Calculated properties

With r2SCAN on HSE06 geometries, we obtain for a Zn_Si center in sinoite (disilicon dinitride oxide) (charge 0, spin 1, about C1 symmetry, nucleus: Si with 1 O at 1.62 Å and 3 N at 1.71 to 1.74 Å, 1.74 Å from the atom with the most spin, mean of 2 alike) a net spin on the atom (in its Voronoi cell) of -0.002 electrons.
With ωB97M-V//ωB97X-D3(BJ), we obtain for gaseous Mo(NH2)(OH)Cl3 a ground-state spin multiplicity of 2.
With HSE06, we obtain for interstitial Mo in alpha-AlF3 [R-3c] (remark: a lower state may be missing; less sure for a partly filled d or f shell; the carriers may be the host's own; a charge may not be stable; the host's gap may be too narrow; this method missed its lab check) a transition level above valence band (+4/+3) of 0.91 eV and a transition level below conduction band (+4/+3) of 9.62 eV.
With rev-vdW-DF2, we obtain for ZnCl/Ni(111) a shortest bond from adsorbate Zn to surface Ni of 2.46 Å and a Zn-Cl bond length within the adsorbate of 2.11 Å.